Calculated properties

Crystal & Symmetry & Functional & Remark & Result \\
\hline
GaAl7N8 & Cm & DFT-r2SCAN & signs depend on the cell's orientation & second-order nonlinear coefficient d11 2.49 pm/V; second-order nonlinear coefficient d32 0.34 pm/V; second-order nonlinear coefficient d13 0.32 pm/V; second-order nonlinear coefficient d33 -0.31 pm/V; second-order nonlinear coefficient d12 0.30 pm/V; second-order nonlinear coefficient d31 0.01 pm/V \\
La₂AgCuO₂Te₂ & P-4m2, tetragonal & DFT-r2SCAN & signs depend on the cell's orientation & second-order nonlinear coefficient d31 -0.63 pm/V \\
2H-SiC & - & DFT-r2SCAN & signs depend on the cell's orientation & second-order nonlinear coefficient d31 -5.37 pm/V; second-order nonlinear coefficient d33 3.75 pm/V \\
Al₄CON₂ & I-42m, tetragonal & DFT-r2SCAN & signs depend on the cell's orientation & second-order nonlinear coefficient d14 -0.48 pm/V \\
wurtzite AlN & P6₃mc, hexagonal & DFT-r2SCAN & signs depend on the cell's orientation & second-order nonlinear coefficient d31 -0.14 pm/V \\
wurtzite CuI & P63mc & DFT-r2SCAN & signs depend on the cell's orientation & second-order nonlinear coefficient d33 -0.94 pm/V \\
Ca12Al14O33 & I-4 & DFT-r2SCAN & signs depend on the cell's orientation & second-order nonlinear coefficient d14 -0.02 pm/V \\